DFT results

HSE06+D3(BJ) gives La₂SeF₂Cl₂ (space group R3̄m) (+2.4% uniaxial deformation along [11̄00]) a calculated E_gap of 3.65 eV.